Simulation summary

Crystal; Space group; Case; Method; Result
Ca3MgMo4O16; C2; under +3% shear between [001] and [010]; r2SCAN; "energy relative to the unstrained cell -0.778 meV/atom; shear stress -0.364 GPa"
K4OBr2; I4/mmm; +3% uniaxial strain along [110], other dimensions held; vdW-DF-cx; "energy relative to the unstrained cell 2.545 meV/atom; uniaxial stress, positive in tension 0.834 GPa"